With LAK on r2SCAN geometries, we obtain for Ti-doped InGaZnO4 (R3m, 4% of Zn sites, 4.9×10²⁰ cm⁻³) (non-SOC calculation, crystal with distinct Ga and Zn layers, ordered array of charge-neutral dopants, undoped lattice constants from r2SCAN) (remark: not checked against measurements) a mean energy of the third-lowest Ti d level in the conduction band (above the valence band edge) of 5.24 eV, a bottom of the third-lowest Ti d level in the conduction band (above the valence band edge) of 5.06 eV, a top of the third-lowest Ti d level in the conduction band (above the valence band edge) of 5.38 eV, a filling of the third-lowest Ti d level in the conduction band of 0.0 % and a share on Ti of the third-lowest Ti d level in the conduction band of 37 %.